First-principles data

PW91 run on ordered Sn0.5Ge0.5 (space group Fm-3m, No. 225) finished: density of electronic states g(E) within roughly 0.2 eV on either side of the Fermi level = 0.557 states/eV per atom
DFT-r2SCAN run on Ag finished: density of electronic states g(E) within roughly 0.2 eV on either side of the Fermi level = 0.258 states/eV per atom, mean carrier speed at the Fermi energy = 14.68 10⁵ m/s, Drude ħω_p (rms average over x, y and z) = 9.324 eV, direction-averaged resistivity scaling figure of merit (ρ_0λ) = 8.509 10⁻¹⁶ Ω m²; vs observed: plasma energy 9.2 eV (Drude fit with constant interband permittivity)
DFT-PBE run on TaNbN2 (space group P-3m1), +1.2% biaxial strain in the (0001) plane finished: density of electronic states g(E) within roughly 0.2 eV on either side of the Fermi level = 0.222 states/eV per atom, energy relative to the unstrained structure = 6.850 meV per atom, half-trace of the in-plane stress tensor (compression negative) = 8.371 GPa
DFT (LDA) run on MgCuPCl (space group Pmm2) finished: density of electronic states g(E) within roughly 0.2 eV on either side of the Fermi level = 0.243 states/eV per atom, mean carrier speed at the Fermi energy = 4.943 10⁵ m/s
DFT-PBE run on RbNbF3 (space group Pm-3m, No. 221), P = 8 GPa finished: density of electronic states g(E) within roughly 0.2 eV on either side of the Fermi level = 1.076 states/eV per atom
DFT (LDA) run on TiNbCN (space group P4/mmm) finished: density of electronic states g(E) within roughly 0.2 eV on either side of the Fermi level = 0.367 states/eV per atom, mean carrier speed at the Fermi energy = 7.387 10⁵ m/s
DFT-PBE run on rocksalt HfC, +0.5% equibiaxial strain in (001) finished: density of electronic states g(E) within roughly 0.2 eV on either side of the Fermi level = 0.137 states/eV per atom, energy relative to the unstrained structure = 1.088 meV per atom, half-trace of the in-plane stress tensor (compression negative) = 2.743 GPa
PW91 run on ScNi2Si2 (space group I4/mmm) finished: density of electronic states g(E) within roughly 0.2 eV on either side of the Fermi level = 0.689 states/eV per atom
revTPSS run on SrCdAlSi2 (space group P3m1) finished: density of electronic states g(E) within roughly 0.2 eV on either side of the Fermi level = 0.397 states/eV per atom
optB88-vdW run on HfAlC2 (space group R-3m, No. 166), -1% equibiaxial strain in (0001) finished: density of electronic states g(E) within roughly 0.2 eV on either side of the Fermi level = 0.542 states/eV per atom, mean carrier speed at the Fermi energy = 4.526 10⁵ m/s
DFT-PBEsol run on ordered Hf0.25Zr0.75N (space group C2/m, No. 12), uniaxial [010] strain of +2.4% finished: density of electronic states g(E) within roughly 0.2 eV on either side of the Fermi level = 0.314 states/eV per atom, energy relative to the unstrained structure = 7.423 meV per atom, axial stress under uniaxial loading (tensile positive) = 8.504 GPa
DFT-r2SCAN run on TiTa (space group Cmmm, No. 65) finished: density of electronic states g(E) within roughly 0.2 eV on either side of the Fermi level = 1.621 states/eV per atom, mean carrier speed at the Fermi energy = 3.762 10⁵ m/s